DFT results

| Crystal | Symmetry | Method | Remark | E_mix (ref. Pb3Si3N8 and Hf3Si3N8, both C2) [meV atom⁻¹] |
|---|---|---|---|---|
| Hf2PbSi3N8 | C2 | PET-MAD-S 1.6 (machine-learned potential) | doubtful: the cell and its end members may not have kept one structure | 21.48 |